- KTlSe2 (space group I4/mcm, #140): DFT (PBEsol) theoretical band gap 1.0 eV
- Zr5Ge3 (space group P63/mcm, #193), antimony substituting for germanium, substituted fraction x = 1/12: r2SCAN+D3(BJ)-ATM+SOC density of states within about 0.4 eV of the Fermi level 0.520 states/eV per atom
- AcTlI, neutral thallium on the iodine site in a sheet, 24-atom supercell: DFT (PBEsol) ionization energy 3.7 eV
- Zn4STe3 (space group Cm, #8), aluminum substituting for zinc (site 4 of 4), Al doping level: 25%: DFT-LDA theoretical widest gap near the Fermi level 0.487 eV, theoretical gap between filled and empty levels 0.000 eV
- Mn2FeGa (space group Fm-3m, #225): MACE-MPA-0 (machine-learned potential) energy of formation -0.1 eV/atom
- Hf2Ti4PdSb (space group Pm, #6): LAK (remark: doubtful: it includes the strain energy of another functional's geometry) energy of formation -0.2 eV/atom
- LiSbF6 (space group R-3, #148), (10-10) surface, d_slab = 4.5 Å: PET-MAD-S 1.6+D3(BJ) (machine-learned potential) surface energy 1.7 J/m2
- IrBiS (space group Pca21, #29): r2SCAN+rVV10+SOC theoretical smallest direct gap 1.109 eV
- Ca2MgRh2 (space group C2/m, #12): DFT (PBEsol) lattice constant a 9.561 Å, lattice constant b 5.741 Å, lattice constant c 4.222 Å, density 4.952 g/cm³, mean distance to the nearest neighbour 2.767 Å, mean distance from Rh to its 3 nearest neighbours 2.621 Å
- VCo4Al5 (space group P4/mmm, #123), (110) surface, d_slab = 4.0 Å: HSE06 hybrid DFT density of states within about 0.2 eV of the Fermi level 0.405 states/eV per atom
- Ge3Si6C (space group R3m), (11-20) surface, 7.5 Å film: optPBE-vdW (remark: doubtful: it includes the strain energy of another functional's geometry) surface energy 0.9 J/m2
- Np2NSb (space group R-3m, #166), (11-20) surface, d_slab = 5.0 Å: DFT (PBEsol) mean distance to the nearest neighbour 2.492 Å, distance between the film's outermost nuclei 3.770 Å, shortest distance between two atoms 2.220 Å
- BaZn (space group Pm-3m), (110) surface, 5.6 Å film: vdW-DF-cx density of states within about 0.2 eV of the Fermi level 0.905 states/eV per atom
- BaSr2CaS4 (space group Cmmm): GAM energy of formation -1.8 eV/atom
- LaAg3Zn2 (space group P63/mmc, #194), (10-10) surface, d_slab = 11.8 Å: r2SCAN+SOC work function 3.9 eV
- La2Rh2Au (space group Cmmm, #65), (110) surface, d_slab = 7.6 Å: HSE06 hybrid DFT density of states within about 0.2 eV of the Fermi level 0.469 states/eV per atom
- Ba2Au2Al6Si3 (space group I4mm, #107), neutral silicon vacancy (site 2 of 3), 26-atom supercell: r2SCAN meta-GGA mean outward shift of the defect site's first shell of neighbours -0.028 Å, largest shift of a host atom 0.099 Å
- PbTi3O7 (space group P21/m, #11): HISS theoretical widest gap near the Fermi level 3.985 eV, theoretical gap between filled and empty levels 3.985 eV
- HfSnS2Se2 (space group C2, #5), phosphorus substituting for sulfur (3-fold site), substituted fraction x = 1/8: r2SCAN meta-GGA substitution energy 2.1 eV
- TiVO4 (space group Pmma), (110) surface, 4.0 Å film: HISS largest spin moment on one atom 0.798 μB
- Ca6S5 (space group C2/m, #12), (010) surface, d_slab = 11.9 Å: HSE06 hybrid DFT electron affinity 2.0 eV
- InAl2NAs2, (11-20) film, about 8 Å thick (on the ordered crystal's own axes), with Sb for the outermost As: DFT-LDA theoretical smallest direct gap 0.922 eV
- 21R-SiC (space group R3m, #160), cadmium substituting for silicon (site 3 of 7), Cd doping level: 4.76%: DFT (PBEsol) (remark: doubtful: the cell isn't fully relaxed) net spin moment of the cell 0.880 μB, largest spin moment on one atom 0.110 μB
- Ag12Sn2BiSb (space group I4/mmm, #139): mBEEF density of states within about 0.4 eV of the Fermi level 0.274 states/eV per atom, energy of mixing from Ag6SnSb and Ag6SnBi in the P4/mmm structure 1.018 meV/atom